Task: estimate the DFT-LDA result for Cu2CaGe in P6_3/mmc (remark: doubtful: it includes the strain energy of another functional's geometry).
Answer: formation energy per atom -0.3 eV atom⁻¹

Q: What does r²SCAN+SOC give for CdPb4S5 in Immm (remark: doubtful: it includes the strain energy of another functional's geometry)?
A: The formation energy per atom is -0.6 eV atom⁻¹.

Task: estimate the r²SCAN+rVV10 result for ordered Ta1.5Nb1.5B4 in P-1 (remark: doubtful: it includes the strain energy of another functional's geometry).
Answer: formation energy per atom -0.9 eV atom⁻¹

Q: What does HSE06 hybrid DFT give for Sn2Ni3CuAu in Cm (remark: doubtful: it includes the strain energy of another functional's geometry)?
A: The formation energy per atom is 0.0 eV atom⁻¹.

Q: What does vdW-DF2 give for Al5Ni3PtRu in P4mm (remark: doubtful: it includes the strain energy of another functional's geometry)?
A: The formation energy per atom is -0.7 eV atom⁻¹.

Task: estimate the r2SCAN meta-GGA result for Sn2K3RbI12 in P1.
Answer: formation energy per atom -1.2 eV atom⁻¹

Task: estimate the r2SCAN meta-GGA result for Cu8Y3PrP8 in I4mm (remark: doubtful: it includes the strain energy of another functional's geometry).
Answer: formation energy per atom -0.7 eV atom⁻¹

Task: estimate the DFT-LDA result for a two-dimensional (2D) nanosheet of HfSeHBr in R3m (layer number N = 1) (remark: doubtful: it includes the strain energy of another functional's geometry).
Answer: formation energy per atom -1.3 eV atom⁻¹

Q: What does r²SCAN+SOC give for V2Ta3C5 in I4/mmm (remark: doubtful: it includes the strain energy of another functional's geometry)?
A: The formation energy per atom is -0.6 eV atom⁻¹.

Q: What does r²SCAN+rVV10 give for Al4NiRh2Ir in R-3m (remark: doubtful: it includes the strain energy of another functional's geometry)?
A: The formation energy per atom is -1.0 eV atom⁻¹.

Q: What does r2SCAN meta-GGA give for Pt3PdSi4 in Pm?
A: The formation energy per atom is -0.7 eV atom⁻¹.

Task: estimate the r2SCAN meta-GGA result for IrSr2 in Fm-3m.
Answer: formation energy per atom -0.1 eV atom⁻¹

Q: What does r2SCAN meta-GGA give for CeGaO3 in Pnma?
A: The formation energy per atom is -2.9 eV atom⁻¹.

Q: What does DFT (PBEsol) give for BaMg2AuZn in I4mm?
A: The formation energy per atom is -0.4 eV atom⁻¹.

Task: estimate the MACE-MPA-0 (machine-learned potential) result for Rh3Mn2Sb in P-3m1.
Answer: formation energy per atom -0.3 eV atom⁻¹

Task: estimate the MACE-MPA-0 (machine-learned potential) result for AlIn3O6 in Cm.
Answer: formation energy per atom -1.9 eV atom⁻¹

Task: estimate the MS0 result for Ga3NiSr in I4mm (remark: doubtful: it includes the strain energy of another functional's geometry).
Answer: formation energy per atom -0.5 eV atom⁻¹

Task: estimate the HSE06 hybrid DFT result for MoFr2OCl5 in I4mm.
Answer: formation energy per atom -1.7 eV atom⁻¹

Task: estimate the DFT (PBEsol) result for In2CaS4 in I422.
Answer: formation energy per atom -1.0 eV atom⁻¹

Q: What does DFT (PBEsol) give for GaRhSb in F-43m?
A: The formation energy per atom is -0.4 eV atom⁻¹.

Q: What does DFT (PBEsol) give for InBa2Te4 in P2_1/m?
A: The formation energy per atom is -1.1 eV atom⁻¹.

Task: estimate the r²SCAN+SOC result for rock-salt ThC in Fm-3m.
Answer: formation energy per atom -0.5 eV atom⁻¹
As measured, it has a formation enthalpy of -29.6 kcal/mol (298.15 K, combustion calorimetry).

Q: What does DFT (PBEsol) give for NiIr2Ru3 in P3m1?
A: The formation energy per atom is 0.0 eV atom⁻¹.

Q: What does PBEsol+D3 give for Bi3Sb5O14 in P1 (remark: doubtful: it includes the strain energy of another functional's geometry)?
A: The formation energy per atom is -1.3 eV atom⁻¹.

Task: estimate the SG4 result for RbCsH2Cl4 in I422 (remark: doubtful: it includes the strain energy of another functional's geometry).
Answer: formation energy per atom -1.3 eV atom⁻¹

Task: estimate the HSE06+D3(BJ) result for a two-dimensional (2D) nanosheet of Mo3S2Se3Te in Cm (layer number N = 1) (remark: doubtful: it includes the strain energy of another functional's geometry).
Answer: formation energy per atom -0.6 eV atom⁻¹

Task: estimate the r2SCAN meta-GGA result for GaRu3Sc4 in R-3m.
Answer: formation energy per atom -0.7 eV atom⁻¹

Task: estimate the vdW-DF2 result for CdZnIr4Mg6Si4 in Cm (remark: doubtful: it includes the strain energy of another functional's geometry).
Answer: formation energy per atom -0.5 eV atom⁻¹

Q: What does r2SCAN meta-GGA give for AlPt5 in Cmmm?
A: The formation energy per atom is -0.5 eV atom⁻¹.

Task: estimate the r²SCAN+D3(BJ) result for Cd4S2SeTe in Amm2 (remark: doubtful: it includes the strain energy of another functional's geometry).
Answer: formation energy per atom -0.7 eV atom⁻¹

Task: estimate the DFT (PBEsol) result for Bi4Sc3ZrCd4 in I-42m.
Answer: formation energy per atom -0.3 eV atom⁻¹

Task: estimate the r2SCAN meta-GGA result for Cs2RbScF6 in Fm-3m.
Answer: formation energy per atom -3.6 eV atom⁻¹